Computed values

According to HSE06 hybrid DFT, Rh6In3BiS4 in P2/m, monoclinic has a formation energy of -0.70 eV atom⁻¹.

According to HSE06 hybrid DFT, Sn2Nb2O7 in C2/c, monoclinic has a formation energy of -2.20 eV atom⁻¹.

At the r2SCAN meta-GGA level, SrIrSb in P213, cubic shows a formation energy of -0.70 eV atom⁻¹.

According to r2SCAN meta-GGA, Ba4PbSb2 in I-42d, tetragonal has a formation energy of -1.07 eV atom⁻¹.

At the r²SCAN+U level, NiRe2O8 in P-3m1, trigonal shows a formation energy of -1.78 eV atom⁻¹.

According to r²SCAN+rVV10, Na5Bi6Te12 in P-3m1, trigonal has a formation energy of -0.56 eV atom⁻¹.

At the r²SCAN+rVV10 level, NaV3O8 in P21/m, monoclinic shows a formation energy of -2.51 eV atom⁻¹.

According to r²SCAN+rVV10, WSi2N4 in R3m, rhombohedral has a formation energy of -1.17 eV atom⁻¹.

According to r2SCAN meta-GGA, Ca7Sc2O10 in Cmcm, orthorhombic has a formation energy of -3.35 eV atom⁻¹.

At the r²SCAN+D4 level, V2W2MoO14 in P1, triclinic shows a formation energy of -2.30 eV atom⁻¹.

According to r2SCAN meta-GGA, CsTa28Nb16Bi8 in Cmmm, orthorhombic has a formation energy of -0.03 eV atom⁻¹.

At the r2SCAN meta-GGA level, Mg16Ge10Si6AsN31 in P1, triclinic shows a formation energy of -0.91 eV atom⁻¹.

According to r²SCAN+rVV10, Ni2NbSn in Fm-3m, cubic has a formation energy of -0.22 eV atom⁻¹.

According to r²SCAN+rVV10, BaRh2Se4 in Pmmn, orthorhombic has a formation energy of -1.00 eV atom⁻¹.

According to r2SCAN meta-GGA, Cs2Li3Lu9O16 in P-3m1, trigonal has a formation energy of -3.27 eV atom⁻¹.

According to GGA-PBEsol, Cs2ZnTe2 in P42/mcm, tetragonal has a formation energy of -0.86 eV atom⁻¹.